DFT results

Within rev-vdW-DF2, the band of the symmetric C-H stretch of CH3 bonded to C (one mode per cell) at the reacting site after the step O-H* + Si(nPr)(OMe)3 → O-Si(nPr)(OMe)2* + MeOH on amorphous SiO2 with 4.1 OH per nm² (1.5 nm² cell) (remark: such values missed their lab check in r2SCAN+rVV10; one small patch, and a learned potential made the glass; the product may have lower forms) is found to have a band position (harmonic approximation) of 2936 cm-1.
Within HSE06 on r²SCAN+rVV10 geometries, sphalerite-structure AlN:(Li,V) with 4.17 at.% Li and 4.17 at.% V relative to all cations (unstressed, disorder represented by a single Al44Li2V2N48 quasirandom cell) (remark: this method missed its lab check; a structure has almost no gap, so the k-mesh may be too coarse) is found to have a calculated band gap (counting any defect levels) of 0.61 eV.
An O atom (bonded to 1 In and 2 Ga at 1.80 to 2.09 Å) in amorphous InGaO_x (In/Ga = 1/2) (quenched structure 1, no defects) was studied in HSE06 on r²SCAN geometries (remark: such values missed their lab check; a learned potential made the glass), where its ¹⁷O quadrupole coupling C_Q (eQV_zz/h) equals 5.95 MHz.
Within PBE0-D3(BJ)//ωB97X-D3(BJ), the gas-phase dissociative ionization e⁻ + CH3CF2 → CH2=CF2 + H⁺ + 2 e⁻ (parent molecule: 1,1-difluoroethyl radical) (remark: not checked against measurements) is found to have a thermochemical reaction threshold ΔE(0 K) of 15.41 eV.
Within transition-state theory on ωB97M-V//r²SCAN+rVV10, tetrakis(tert-butoxo)hafnium adsorbed on a full inhibitor layer of aniline (bound by aniline + OH* → C6H6N* + H2O; 4.2 per nm²), less one molecule per cell, on a-HfO2 slab with 6.7 surface OH per nm² (surface cell area 1.19 nm², p = 10 Pa) (remark: not checked against measurements; crowded by its periodic images; one patch of a glass that a learned potential made; with estimated vibrations) is found to have a log10 θ_eq of the intact molecule at 250 °C, neglecting reactions of -4.4.
gaseous ZnH2 (name: zinc dihydride) was studied in CCSD(T)//ωB97X-D3(BJ) (remark: not checked against measurements), where its vertical ionization potential equals 10.80 eV and its adiabatic IP equals 10.62 eV.
Within PBE0-D3(BJ)//ωB97X-D3(BJ), the gas-phase dissociative ionization e⁻ + VEtCl3 → VCl3 + C2H5⁺ + 2 e⁻ (remark: not checked against measurements) is found to have a thermochemical reaction threshold ΔE(0 K) of 9.80 eV.
the third intermediate in the aqueous cleavage of the Si-N bond of SiF3-NHSi(OH)3 (a cluster model of silicon nitride) by HF (3 further explicit waters, etchant at 1 mol/L, associative path; at this point: adduct) was studied in B3LYP-D4/C-PCM, where its Si–N_LG distance (LG: leaving group) equals 1.984 Å, its length of the new Si-O bond equals 1.866 Å and its angle between the newly bound group and the leaving group at the reaction center equals 88 degrees.